First-principles data

MgSnVO3F3 (P21/c) by r2SCAN meta-GGA => formation energy per atom -2.9 eV per atom
Ca3Mg6Ge2Si3 (P63/m, #176) by r2SCAN meta-GGA => formation energy per atom -0.4 eV per atom
LiHf3N4 (Pm-3m, #221) by r2SCAN meta-GGA => formation energy per atom -1.8 eV per atom
Rb6Ba2Pd (P-3m1, #164) by r2SCAN+rVV10 => formation energy per atom -0.1 eV per atom